- B1 FeO, +3% [111] uniaxial strain: DFT (PBEsol) magnetization M 2.00 μB/atom
- RbI (Fm-3m), on the lattice of KI: DFT (PBE) hole conductivity effective mass (directional harmonic mean) 0.961 mₑ
- HgY (R-3m): DFT (PBEsol) ΔEf -0.44 eV/atom
- S3SeW2 (P-3m1): GFN1-xTB (tight binding) (remark: without LO-TO splitting) top zone-centre optical mode 447 cm-1
- GePb (F-43m): PET-OMat-S (machine-learned potential) longitudinal sound velocity vl (polycrystalline) 2.988 km/s, vt (polycrystal) 1.787 km/s, θD from elastic constants 182.6 K
- O8Si2Sr2V (P4bm): PBE+U magnetization M 0.08 μB/atom
- CdI2-type HfS2, +2% [11-20] uniaxial strain: GW (G0W0@PBE) theoretical electronic band gap 1.83 eV [observed: unstrained HfS2 (P-3m1): band gap 1.96 eV]
- AlB5N3P3 (C2): GFN1-xTB (tight binding) CBM effective mass 0.73 mₑ
- BrSbTe (P-6m2): rev-vdW-DF2 mass density 6.275 g/cc, mean nearest-neighbour distance 3.141 Å, cell length a 3.728 Å, lattice parameter c 14.48 Å, average of the 6 shortest interatomic distances from the Te site 3.338 Å
- As2SeTe2 (R3m): PET-OMat-S+D3(BJ) (machine-learned potential) GH 17.39 GPa, Hill-averaged Young's modulus 45.68 GPa, total-energy difference E − E_C2/m -46.07 meV per atom, Poisson's ratio (Hill) 0.314
- LaMoSb3 (Pbcm): DFT (PBE) mean atomic volume 26.2 Å³ per atom
- Cd4SSeTe2 (Pm), biaxially strained by +2.4% in the (001) plane, cell otherwise fixed: DFT (r2SCAN) mean nearest-neighbour distance 2.693 Å, d_min(S–first shell) 2.591 Å, longest center-to-vertex distance in the S coordination polyhedron 2.684 Å